DFT results

[rev-vdW-DF2] solid Al(C8H7F3NO2)3 (C8H7F3NO2 has SMILES Cc1nc(C=C([O-])C(F)(F)F)oc1C), molecular crystal, space group Pbca, 8 formula units per primitive cell: average length of the Al–O bonds = 1.878 Å, average length of the Al–N bonds = 2.034 Å, intermolecular d_min(F···C) = 2.99 Å, intermolecular d_min(F···H) = 2.45 Å, intermolecular d_min(C···H) = 2.77 Å
[ωB97M-V//ωB97X-D3(BJ)] cleavage of the Mn(CO)₄–CF₃ bond in gas-phase Mn(CF₃)(CO)₄ (remark: not checked against measurements; a ground state's spin is unsure): D_0 = 3.00 eV
[DD-PBE0 on HSE06 geometries] bixbyite indium sesquioxide (space group Ia3̄), substitutional Ru impurity at the In site, charge +1, spin 1, on the In site with 6 O at a mean 2.18 Å, about Ci symmetry, nucleus: O with 1 Ru at 1.97 Å and 3 In at 2.22 to 2.30 Å, 1.97 Å from the atom with the most spin, mean of 2 alike: Fermi contact hyperfine coupling a_iso of ¹⁷O = -2.66 MHz, ¹⁷O anisotropic hfi parameter (A∥ − a)/2 = 4.65 MHz, electric quadrupole interaction constant eQV_zz/h of O-17 = -3.02 MHz, spin density integrated over the atom's Voronoi cell = 0.103 electrons
[HSE06 on r²SCAN+rVV10 geometries] perovskite SrTiO3 with 4 Nd for Sr and 4 Al for Ti in 8 formula units, one quasi-random cell, stress-free (remark: not checked against measurements; the frozen 4f shell biases this method): excess energy over a mechanical mixture of 0.5 perovskite SrTiO₃ and 0.5 perovskite NdAlO₃ = 106.9 meV per formula unit
[r²SCAN-D4/SMD//B3LYP-D4 with no outer waters and a literature proton hydration energy] the aqueous equilibrium [Cr(NO3)(H2O)5]²⁺ ⇌ [Cr(NO3)(OH)(H2O)4]⁺ + H⁺, ligand, in any protonation state: nitrate (remark: the same calculation in ωB97M-V/SMD missed its lab check; the method's mean absolute error on like measurements is 4.0 log units; a structure keeps a stray imaginary mode): pKa value at 25 °C = -2.7
[DD-PBE0 on HSE06 geometries] cubic boron nitride, substitutional Cu impurity at the B site, charge 0, spin 1, about C2v symmetry, nucleus: Cu with 4 N at 1.79 to 1.82 Å, part of the defect and with the most spin (remark: transition-metal guests' couplings missed their lab check; the orbital term is left out, and may be large): axial hyperfine parameter b of copper-63 (A∥ = a_iso + 2b) = 52.3 MHz
[transition-state theory on HSE06-D3(BJ)//r²SCAN+rVV10] amorphous Si₃N₄ with 4.3 × 10¹⁴ F/cm² and 4.3 × 10¹⁴ NH/cm², etch step (*N)SiF3 + CHF3(g) → *N(CHF2) + SiF4(g) (CHF3 breaking the last Si-N back bond; once the site has reacted with 2 HF), initial coordination shell of the reacting Si: 3 F at 1.57, 1.58 and 1.58 Å plus 1 N at 1.67 Å, scissile bond 1.67 Å, supercell area 1.16 nm² (remark: r2SCAN+rVV10 missed its lab check on barriers; its edge-sharing tetrahedra may be unusually reactive; one patch of a glass that a learned potential made; one site of one small amorphous model; the surface is metastable, as it has a lower form): log10(r/s⁻¹) for barrier crossing per vacant site from the gas at 1 Torr and 25 °C = -44.9, log10(r/s⁻¹) for barrier crossing per vacant site from the gas at 1 Torr and 250 °C = -25.3, log10(r/s⁻¹) for barrier crossing per vacant site from the gas at 1 Torr and 600 °C = -14.7, log₁₀ of the surface reaction rate constant k (s⁻¹) from the adsorbed state at 25 °C = -39.2, log₁₀ of the surface reaction rate constant k (s⁻¹) from the adsorbed state at 250 °C = -17.8, log₁₀ of the surface reaction rate constant k (s⁻¹) from the adsorbed state at 600 °C = -6.3
[HSE06-D3(BJ)//r²SCAN+rVV10 with a ωB97M-V cluster correction] Ge(111) surface with each topmost Ge atom bonded to one H atom, etch step (*Ge)3GeH + CF3(g) → (*Ge)3Ge• + CHF3(g) (CF3• taking H), cell area 1.25 nm² (remark: not checked against measurements): adsorption energy E_ads before reaction (negative = exothermic) = -0.11 eV, reaction energy from separated reactants to separated products = -1.63 eV, reaction energy before product desorption (relative to isolated reactants) = -1.76 eV, desorption energy E_des of the volatile product = 0.13 eV